Task: estimate the r²SCAN result for AcMnIO6 [P312].
Answer: electron effective mass in the ab plane 0.66 m_0 and electron effective mass along c 0.61 m_0

Q: What does r2SCAN+rVV10 give for C$_{6}$H$_{8}$Br$_{2}$O$_{2}$S [P$\bar{1}$]?
A: The electron effective mass along the a axis is 0.37 m_0, the electron effective mass along an axis tilted 25 degrees from [1$\bar{1}$$\bar{1}$] is 17 m_0 and the electron effective mass along an axis tilted 6 degrees from [01$\bar{1}$] is 25 m_0.

Task: estimate the r2SCAN+U result for MnLuLiO$_{3}$ [Cmcm].
Answer: electron effective mass along c 0.42 m_0, electron effective mass along the a axis 0.50 m_0 and m$_{e}$* along b 0.63 m_0

Task: estimate the r²SCAN result for TlGdP$_{2}$O$_{8}$ [I$\bar{4}$m2].
Answer: electron effective mass in the ab plane 0.48 m_0 and electron effective mass along c 0.80 m_0

Task: estimate the r2SCAN+U result for SrFeCmO$_{4}$ [I4mm].
Answer: electron effective mass in the ab plane 17 m_0 and electron effective mass along c 11 m_0

Task: estimate the r2SCAN+U result for V$_{3}$ZnO$_{8}$ [Iba2].
Answer: m$_{e}$* along b 4.8 m_0, electron effective mass along c 5.4 m_0 and electron effective mass along the a axis 9.0 m_0

Q: What does r²SCAN give for Tl$_{2}$Zn(H$_{2}$P$_{2}$O$_{7}$)$_{2}$·2H$_{2}$O [P$\bar{1}$]?
A: The electron effective mass along an axis tilted 11 degrees from [11$\bar{1}$] is 0.82 m_0, the electron effective mass along an axis tilted 22 degrees from [1$\bar{1}$$\bar{1}$] is 1.1 m_0 and the electron effective mass along an axis tilted 8 degrees from [101] is 1.6 m_0.

Q: What does r2SCAN+rVV10 give for Sr8AuP5 [I-4]?
A: The electron effective mass in the ab plane is 5.1 m_0 and the electron effective mass along c is 1.3 m_0.

Q: What does r2SCAN+U give for MnO$_{5}$P [C2/c]?
A: The effective mass of electrons in the [101] direction is 1.3 m_0, the effective mass of electrons in the [10$\bar{1}$] direction is 17 m_0 and the m$_{e}$* along b is 50 m_0.

Q: What does r²SCAN give for RhMgCa$_{2}$O$_{6}$ [P2$_{1}$/c]?
A: The effective electron mass at 12° to the ab-plane normal is 0.69 m_0, the m$_{e}$* along b is 1.2 m_0 and the electron mass 12° off the a-axis is 1.4 m_0.

Q: What does r2SCAN+rVV10 give for PtI2Cl2 [Cmmm]?
A: The electron effective mass along c is 0.34 m_0, the electron effective mass along the a axis is 0.54 m_0 and the m$_{e}$* along b is 0.55 m_0.

Q: What does r2SCAN+rVV10 give for Rb3Au2TlBi2 [Pm]?
A: The electron mass 7° off the a-axis is 0.39 m_0, the m$_{e}$* along b is 0.51 m_0 and the effective electron mass at 7° to the ab-plane normal is 1.5 m_0.

Q: What does r²SCAN give for AcBeH5 [R-3c]?
A: The electron effective mass in the ab plane is 2.0 m_0 and the electron effective mass along c is 0.71 m_0.

Task: estimate the r2SCAN+rVV10 result for Cs5As2Cl2 [Cmce].
Answer: m$_{e}$* along b 1.4 m_0 and electron effective mass along c 1.4 m_0

Q: What does r2SCAN+rVV10 give for AlTl$_{3}$Cl$_{6}$ [Cmc2$_{1}$]?
A: The electron effective mass along c is 0.95 m_0, the electron effective mass along the a axis is 1.0 m_0 and the m$_{e}$* along b is 1.1 m_0.

Q: What does r²SCAN give for HfInCuSeS$_{2}$ [Cmcm]?
A: The electron effective mass along the a axis is 0.34 m_0, the electron effective mass along c is 0.58 m_0 and the m$_{e}$* along b is 1.5 m_0.

Task: estimate the r²SCAN result for K$_{5}$PO$_{4}$F$_{2}$ [Amm2].
Answer: m$_{e}$* along b 0.59 m_0, electron effective mass along c 0.63 m_0 and electron effective mass along the a axis 0.66 m_0

Task: estimate the r²SCAN result for MgKCsF$_{4}$ [I4mm].
Answer: electron effective mass in the ab plane 0.58 m_0 and electron effective mass along c 0.57 m_0

Task: estimate the r2SCAN+U result for TiFe$_{2}$Ba$_{3}$O$_{8}$ [Ama2].
Answer: m$_{e}$* along b 1.4 m_0, electron effective mass along c 1.6 m_0 and electron effective mass along the a axis 2.1 m_0

Q: What does r2SCAN+U+rVV10 give for Tl2MnBr5 [Cm]?
A: The m$_{e}$* along b is 1.0 m_0 and the electron effective mass along c is 1.2 m_0.

Task: estimate the r²SCAN result for AgLi$_{2}$P$_{2}$O$_{7}$ [C2/c].
Answer: electron mass 2° off the c-axis 13 m_0, m$_{e}$* along b 25 m_0 and conduction-band effective mass 2° off the bc-plane normal 38 m_0

Q: What does r2SCAN+rVV10 give for Cd$_{2}$HgSe$_{2}$S [Cmc2$_{1}$]?
A: The electron effective mass along c is 0.077 m_0, the m$_{e}$* along b is 0.083 m_0 and the electron effective mass along the a axis is 0.087 m_0.

Task: estimate the r2SCAN+U result for Ba2Mn2PO3F7 [P21/c].
Answer: electron mass 3° off the c-axis 0.51 m_0, m$_{e}$* along b 0.54 m_0 and conduction-band effective mass 3° off the bc-plane normal 0.55 m_0

Q: What does r2SCAN+rVV10 give for RbBr6Cl [P1]?
A: The conduction-band effective mass 22° off the bc-plane normal is 6.6 m_0 and the electron effective mass along an axis tilted 18 degrees from [1$\bar{1}$$\bar{1}$] is 16 m_0.